Q: What does r2SCAN+rVV10 give for (001)-oriented polar orthorhombic Hf0.5Zr0.5O2 (space group Pca2_1) between short-circuited oxygen-terminated RuO2(100) electrodes (8 cation planes thick, ordered alloy, rutile RuO2 strained to fit the film, abrupt single-domain model, polarization counted from cubic fluorite, with 1/2 N added for each outermost cation at its top interface, polarized toward the top interface) (remark: not checked against measurements; an energy is sensitive to spin; the reference film became distorted at an interface; includes any change in the interface's reconstruction)?
A: The uncorrected E_form relative to the stoichiometric interface, with the nitrogen chemical potential set by N2 at 0 K is 1.29 eV per N added.

Q: What does PBEsol on r2SCAN+rVV10 geometries give for a polar Pca2_1 HfO2(111) slab between the (0001) faces of two ruthenium electrodes shorted together (6 cation planes thick, hcp Ru strained to fit the film, abrupt single-domain model, polarization counted from cubic fluorite, with 1/2 N added for each outermost cation at its top interface, polarized toward the top interface) (remark: not checked against measurements; includes any change in the interface's reconstruction)?
A: The uncorrected E_form relative to the stoichiometric interface, with the nitrogen chemical potential set by N2 at 0 K is -1.12 eV per N added.